Computed values

DFT-HSE06 run on MgMoN2 (P63/mmc) finished: calculated E_gap = 1.25 eV
DFT-r2SCAN run on WSi2 (C2/c), (010) surface finished: workfunction = 4.21 eV; vs experiment: WSi2 (I4/mmm): work function 4.62 eV
a learned potential, on slabs that it relaxed and DFT didn't run on DyAlO3 perovskite finished: ⟨γ⟩_Wulff (MLIP-relaxed slabs, not DFT-relaxed) = 1.76 J/m^2, relative area of the predominant {hkl} family on the equilibrium crystal shape (ECS), from MLIP-optimized slabs without DFT reoptimization = 51 %, Wulff shape flatness (MLIP-relaxed slabs, no DFT relaxation) = 1.02, equilibrium morphology elongation (slabs optimised with an ML potential, not with DFT) = 1.05, Wulff particle sphericity Ψ (surface slabs relaxed by a machine-learning force field, not DFT) = 0.94
DFT-r2SCAN run on PaGe (Fm-3m) finished: mean formation energy of a set of vacancies = 3.25 eV
DFT-r2SCAN run on Sr2IrTaO6 (I4/m) finished: mean atomic volume = 12.6 A^3/atom
DFT-HSE06 run on Li2SrCaCuPN4 (P21) finished: mean atomic volume = 12.4 A^3/atom
DFT-r2SCAN run on Ba3Ho2O5Cl2 (I4/mmm) finished: density = 6.15 g cm⁻³, energy above the convex hull of competing phases = -3 meV/atom
DFT-r2SCAN run on Na3Li4SrAg2Mg2Te8 (C2/m) finished: calculated E_gap = 0.00 eV
DD-r²SCANH run on CsSmS2 (P63/mmc) (remark: 4f levels left out) finished: calculated E_gap = 3.76 eV
DFT-HSE06 run on Al2(TeO3)3 (P63/m) finished: calculated E_gap = 5.26 eV
DFT-r2SCAN run on ScVCo2Bi2 (I-42d), (110) surface, no spin finished: surface energy γ = 1.43 J/m^2
DFT-r2SCAN run on ThCo3 (P63/mmc) finished: calculated E_gap = 0.00 eV
DFT-r2SCAN run on Mg3Ni2 (P4132), (111) surface, non-spin-polarized finished: surface energy γ = 1.14 J/m^2
r²SCAN+rVV10 run on LiSc2Te4 (R-3m) finished: formation energy = -1.23 eV per atom
DFT-r2SCAN run on MnPd3Cd2 (P2/m) finished: formation energy = -0.46 eV per atom
r²SCAN+rVV10 run on B2 RuAl finished: formation energy = -0.70 eV per atom; vs experiment: formation enthalpy -120 kJ/mol, or -0.64 eV/atom
r²SCAN+rVV10 run on Ca7Si2As2 (Fd-3m) finished: density = 2.35 g cm⁻³, energy above the convex hull of competing phases = 86 meV/atom, E_coh per atom = 3.70 eV per atom
DFT-r2SCAN run on Ge3Te5 (P-3m1), (10-10) surface finished: workfunction = 4.99 eV
DFT-r2SCAN run on Ti6Ni17Si7 (I4mm) finished: compression modulus = 216 GPa
DFT-r2SCAN run on Hf3V6C8 (P-31m), no spin finished: compression modulus = 236 GPa
DFT-r2SCAN run on LuCuO2 (P63/mmc), (11-20) surface finished: surface energy γ = 1.19 J/m^2
DFT-r2SCAN run on Zr4Tl2C2N (P-3m1) finished: density = 8.95 g cm⁻³, energy above the convex hull of competing phases = 88 meV/atom, E_coh per atom = 6.14 eV per atom, total density of states (TDOS) at EF = 0.63 per eV per atom
DFT-r2SCAN run on LiZr2Zn3 (P4332) finished: mean formation energy of a set of vacancies = 1.74 eV
r²SCAN+rVV10 run on Rb6PtAu5SnSb3 (Pm) finished: mean atomic volume = 32.4 A^3/atom
DFT-r2SCAN run on Y3Pd5 (Cmcm), (110) surface finished: workfunction = 3.67 eV
DD-r²SCANH with spin-orbit coupling run on PbSc2ZrS6 (C2/m) finished: calculated E_gap = 2.54 eV
DFT-HSE06 run on ZnGa2GeN4 (Pmn21) finished: magnetic moment = 0.00 μB per atom
DFT-r2SCAN run on HgIn15O24 (P-1) (remark: the magnetic order is undecided) finished: largest site-resolved magnetic moment = 0.22 μB, Js = 0.02 T, E(lowest non-FM order) − E(FM) = -0.1 meV per magnetic atom
r²SCAN+rVV10 run on Cs2Ti9Pb5Bi6 (R3m) finished: density = 8.35 g cm⁻³, energy above the convex hull of competing phases = 15 meV/atom, E_coh per atom = 3.77 eV per atom, total density of states (TDOS) at EF = 0.54 per eV per atom
DFT-HSE06 run on VS (Pmmn) finished: calculated Eg (direct) = 2.37 eV
DFT-HSE06 run on Bi2SnTeO8 (P-1) finished: calculated Eg (direct) = 4.31 eV, calculated band-gap energy (incl. SOC) = 4.04 eV, density = 8.22 g cm⁻³, energy above the convex hull of competing phases = -13 meV/atom
DFT-r2SCAN run on V8GeSi9As6 (Cm) finished: magnetic moment = 0.00 μB per atom